First-principles data

Crystal & Space group & System & measured & Theory & Remark & Result \\
\hline
zinc-blende GaAs & F-43m & interstitial H, charge 0, spin 1/2, about C3v symmetry, nucleus: As with 4 Ga at 2.43 to 2.45 Å, 4.58 Å from the atom with the most spin, mean of 3 alike & - & PBEsol on HSE06 geometries & this charge is never the stable one & ⁷⁵As nuclear quadrupole coupling constant -10.6 MHz; spin density integrated over the atom's Voronoi cell 0.027 electrons \\
carbon & Fd-3m & Ce$_\text{C}$ center, charge q = 0, n$_{def}$ = 1×10²⁰ cm⁻³ & - & HSE06 (partly with r²SCAN force constants) + T-matrix and Boltzmann transport & the same calculation in r2SCAN missed its lab check; from a small supercell, whose images affect the defect strongly & average inverse relaxation time for phonon-defect scattering at 4 THz (mass term only) 9.5 ns⁻¹; average inverse relaxation time for phonon-defect scattering at 6 THz (mass term only) 260 ns⁻¹; average inverse relaxation time for phonon-defect scattering at 8 THz (mass term only) 690 ns⁻¹; average inverse relaxation time for phonon-defect scattering at 12 THz (mass term only) 95 ns⁻¹; average inverse relaxation time for phonon-defect scattering at 16 THz (mass term only) 59 ns⁻¹; average inverse relaxation time for phonon-defect scattering at 24 THz (mass term only) 75 ns⁻¹ \\
amorphous HfO2 on amorphous In2O3 & - & mean line of the regular In atoms inside the amorphous In2O3 in a stack & - & PBEsol on HSE06 geometries & one small model of the interface & standard deviation of the initial-state In 3d core-level shift across atoms 0.19 eV \\
adsorbed Al monomer on clean TaN(100) (cubic, distorted) & - & - & - & transition-state theory on RPBE with rev-vdW-DF2's prefactor & the same calculation in r2SCAN+rVV10 missed its lab check on barriers; a soft, vacancy-free slab, unlike the real crystal & site-to-site jump frequency per path along the second-easiest direction at 25 °C 2.9 s⁻¹; site-to-site jump frequency per path along the second-easiest direction at 100 °C 800 s⁻¹; site-to-site jump frequency per path along the second-easiest direction at 250 °C 480000 s⁻¹; site-to-site jump frequency per path along the second-easiest direction at 400 °C 1.7e+07 s⁻¹ \\
gaseous MoCl5(AsH3) & - & name: (arsine)pentachloromolybdenum & - & ωB97X-D3(BJ) & - & vibrational zero-point energy 0.890 eV \\
gas-phase electron-impact dissociative ionization e + SnH$_2$(C$_2$H$_4$) → SnH(C$_2$H$_4$)⁺ + H + 2e & - & - & - & r²SCAN-D4//ωB97X-D3(BJ) & not checked against measurements & thermodynamic threshold energy at 0 K 9.26 eV \\
palladium silicide (10-10) & P-62m & outer planes as cut: Pd/Si/Pd/Pd2Si at depths of 0.0/0.3/0.7/2.2 Å & Pd2Si (P-62m): work function = 5.1 eV (approximate mid-value of reported values) & r²SCAN+rVV10//rev-vdW-DF2 & not checked against measurements & WF 4.78 eV \\
SiGe (F-43m) with Al on 3.7% of the Si sites (8.7×10²⁰ cm⁻³) & - & ordered alloy, periodic array of neutral dopants, at the undoped r2SCAN lattice, no spin-orbit coupling & - & r²SCAN & not checked against measurements & CBM-referenced L-valley energy of the dopant-free host 0.421 eV; change from undoped to doped in the band-edge-referenced energy of the L conduction valley 0.012 eV \\